Task: estimate the PBEsol on r²SCAN+rVV10 geometries result for an isolated slab with 6 metal-atom layers built from bulk ferroelectric Pca21 Hf<sub>0.5</sub>Zr<sub>0.5</sub>O<sub>2</sub> in the (111) orientation (polar axis c, Hf and Zr in alternate planes, with 1 × (OH⁻ added on the positive face and H⁺ added on the negative face), doped with 2 N for O and 1 O vacancy per 45 Å² cell, dopants in the middle layers) (remark: not checked against measurements).
Answer: N dopant formation energy with NH<sub>3</sub> as the source and H<sub>2</sub>O as the sink 2.817 eV per N